Compound  Symmetry  Case  Theory  Remark  Result
MgPb2Sn2S5(11-20) surface  R3m, No. 160  film 8.0 angstroms in thickness  HSE  -  IP 5.02 eV
LaRuZn  -  slab model of the (10-10) surface, film thickness ~12 Å, plane indexed on the ordered lattice  GGA-PBEsol  -  vacuum work function 2.91 eV
Sc2TiMnSi2  P-4m2  (001) surface, 7.0 Å film  LDA  doubtful: it includes the strain energy of another functional's geometry  specific surface energy 1.29 J/m²
Ca2FeN2  C2/m, No. 12  -  r²SCAN  not the ground state; doubtful: the run may have ended in a false, metastable or unconverged electronic or spin state  electronic DOS in a window of about ±0.4 eV centered on the Fermi energy 0.237 states/eV per atom; electron spin polarization in an energy window around EF -31.52 %; max. atomic spin moment ms 1.728 μB
MgCdRh8Zn4Ge2  I4/mmm, No. 139  -  PET-OMat-S (machine-learned potential)  -  mean atomic volume 14.4 Å^3/atom
Hf5Fe4Cu(110) surface  P4/mmm, No. 123  film 8.7 angstroms in thickness  HSE  doubtful: it includes the strain energy of another functional's geometry  specific surface energy 1.60 J/m²
MgPd4Sn2  R-3m, No. 166  Pt substituting for Pd (5-fold site), 1/16 substitution  r²SCAN  -  a 4.462 angstrom; c-axis lattice parameter 21.89 angstrom; average distance from the dopant site to its 5 nearest neighbors 2.693 angstrom; atomic volume change ΔΩ/Ω0 0.029 %
CaZnP  C2/m, No. 12  -  N12  -  mean atomic volume 20.1 Å^3/atom
TaVO5  Pnma, No. 62  Mo substituting for vanadium, 1/4 substitution  GGA-PBEsol  doubtful  energy of substitution 1.92 eV
Ga2Al3P5  R3m  (11-20) surface, 3.9 Å film  HSE  -  CBM depth below vacuum 3.49 eV
TiCr5Si2  P-4m2, No. 115  -  MS1  -  electronic DOS in a window of about ±0.4 eV centered on the Fermi energy 0.600 states/eV per atom
IrCu3(100) surface  P4/nmm, No. 129  film 4.0 angstroms in thickness  r²SCAN  -  specific surface energy 2.15 J/m²
Pd3CuO  Pm-3m, No. 221  -  PBEsol+SOC  -  electronic DOS in a window of about ±0.4 eV centered on the Fermi energy 0.561 states/eV per atom
Mo2Ga2C  P63/mmc  Zn substituting for Mo, 1 in 16  r²SCAN  -  a 3.040 angstrom; c-axis lattice parameter 18.02 angstrom; average distance from the dopant site to its 3 nearest neighbors 2.340 angstrom; atomic volume change ΔΩ/Ω0 0.041 %
ordered Ga0.25Al0.75N  I-42m, No. 121  neutral Al monovacancy (site 1 of 2), 40-site supercell, all Δμ = 0 relative to the elemental phases  optB86b-vdW  doubtful: it includes the strain energy of another functional's geometry  defect formation energy 9.47 eV
Hf2N  P-3m1  (10-10) surface, 8.3 Å film  r²SCAN  -  mean distance to the closest neighbouring atom 2.193 angstrom; slab thickness d between the centres of the outermost atoms 7.062 angstrom; shortest nearest-neighbor distance 2.107 angstrom